α-gallium germanium telluride, (0001) surface / r²SCAN+rVV10 / E_surf 0.13 J/m^2
TiCoTe [F4̄3m], (110) surface, spin polarisation off / r²SCAN+rVV10 / E_surf 0.87 J/m^2
ZnPd₂H₂ [I4/mmm], (114) surface / PBE / E_surf 0.83 J/m^2
OsNb [Pm3̄m], (110) surface / PBE / E_surf 1.88 J/m^2
OsThSi₃ [I4mm], (101) surface / r2SCAN / E_surf 1.69 J/m^2
δ′-niobium(III) nitride [P6₃/mmc], (101̄0) surface / PBE / E_surf 2.23 J/m^2
CsRbPtGe [P3m1], (21-30) surface / r²SCAN+rVV10 / E_surf 0.36 J/m^2
Ag₁₁Sb [Cmcm], (100) surface, different surface termination / r2SCAN / E_surf 0.76 J/m^2
BiPtSrBa [F4̄3m], (110) surface / r2SCAN / E_surf 0.23 J/m^2
dinickel silicide [Pnma], (100) surface, spin polarisation off / r2SCAN / E_surf 1.96 J/m^2
PbSn2O6 [P42/mnm], (100) surface / r²SCAN+rVV10 / E_surf 1.47 J/m^2
W₂Sc [Fd3̄m], (111) surface / r2SCAN / E_surf 2.60 J/m^2
L12 InLa₃, (211) surface / r2SCAN / E_surf 0.89 J/m^2
lanthanum zinc titanate [R3̄], (0001) surface / r2SCAN / E_surf 1.19 J/m^2
antiperovskite lithium oxide chloride, (110) surface / r²SCAN+rVV10 / E_surf 0.76 J/m^2
L12 AlZr₃, (110) surface / r²SCAN+rVV10 / E_surf 2.17 J/m^2
La3CuGeS7 [P63], (10-11) surface / r2SCAN (remark: may be polar) / E_surf 0.73 J/m^2
Pd₆K₂Sb [C2/m], (001) surface / r2SCAN / E_surf 0.72 J/m^2
Cs2Pt7 [P6/m], (0001) surface, another cut / r2SCAN / E_surf 0.58 J/m^2
In₂PdLi [Fm3̄m], (110) surface / r²SCAN+rVV10 / E_surf 0.88 J/m^2
CsOs2B2 [I4/mmm], (001) surface, another cut / r²SCAN+rVV10 / E_surf 0.86 J/m^2
TaTi₂ [I4/mmm], (103) surface / PBE / E_surf 1.70 J/m^2
SrLu11Ir12 [Cmmm], (120) surface / r2SCAN / E_surf 1.73 J/m^2
KYS2 [R-3m], (0001) surface, another cut / r2SCAN (remark: may be polar) / E_surf 1.35 J/m^2
AgNi₂Mg₃Ac₃ [P6̄2m], (202̄1) surface, spin polarisation off / r2SCAN / E_surf 0.85 J/m^2
GaPt₅CsSb₂ [P4/mmm], (001) surface, different surface termination / r²SCAN+rVV10 / E_surf 0.70 J/m^2
antiperovskite PbSc₃B, (110) surface / r²SCAN+rVV10 / E_surf 1.78 J/m^2
Zr₃NaP₄ [R3̄m], (0001) surface, different surface termination / r2SCAN / E_surf 0.89 J/m^2
La3Ru [Pnma], (010) surface / PBE / E_surf 0.68 J/m^2
Hf₂N₂Po [C2/c], (100) surface, different surface termination / r²SCAN+rVV10 (remark: may be polar) / E_surf 1.38 J/m^2
calcium dioxide [I4/mmm], (001) surface / r²SCAN+rVV10 / E_surf 0.36 J/m^2
Ni₂LaSi₂ [I4/mmm], (100) surface, spin polarisation off / r2SCAN / E_surf 1.46 J/m^2